DFT results

Crystal	Space group	Theory	Remark	Bulk modulus [GPa]
Ba2Li2PAs	P-6m2	PBEsol	-	41
Rh2FeTa	P4/mmm	MACE-MPA-0 (machine-learned potential)	-	241
Au2TaScCa	I-4m2	PET-MAD-S 1.6 (machine-learned potential)	-	90
Pd2InMg4Sr	Immm	PBEsol	-	49
Pt3Se2	R32	PBEsol	-	139
GaInZnSe4	I-4	MACE-MPA-0 (machine-learned potential)	-	36
GeSi3	P-6m2	PBEsol	-	88
ScGaSrS4	P4/nbm	HSE06	-	34
FeV2NbTi2	C2/m	PET-OMat-S (machine-learned potential)	-	159
MgCd2HgO4	R3m	PET-OMat-S (machine-learned potential)	-	89
LiRb4I5	R-3m	MACE-MPA-0 (machine-learned potential)	-	13
Ni5V	Cmmm	MACE-MPA-0 (machine-learned potential)	-	214
CuFrO2	Cmcm	PBEsol	-	33
InNaRb2Cl4	P2/m	PET-OMat-S (machine-learned potential)	-	16
Co2Cr	Immm	r²SCAN	doubtful	111
HfPtCuIn	F-43m	PET-OMat-S (machine-learned potential)	-	146